amorphous InGaZnO4 of low density (5.24 g/cm³), Ga atom (bonded to 4 O; 3.98 Å from the defect) at an O vacancy (charge +2; the missing O was bonded to 1 In and 2 Zn; nearest metals Zn at 2.2 Å, In at 2.4 Å, Zn at 3.0 Å, Ga at 3.1 Å and Ga at 3.2 Å) | DFT-r2SCAN (remark: such values missed their lab check; a learned potential made the glass) | gallium-71 quadrupolar coupling C_Q -15.8 MHz | ηQ 0.51
amorphous Ga₂O₃, Ga atom (bonded to 5 O; 3.23 Å from the defect) at interstitial H (charge -1; as H on metal; nearest metals Ga at 1.5 Å, Ga at 2.9 Å, Ga at 2.9 Å, Ga at 3.0 Å and Ga at 3.0 Å) | DFT-r2SCAN (remark: such values missed their lab check; a learned potential made the glass; usually not the lowest form at this charge; includes a lasting rearrangement of the glass) | gallium-71 quadrupolar coupling C_Q 15.8 MHz | ηQ 0.54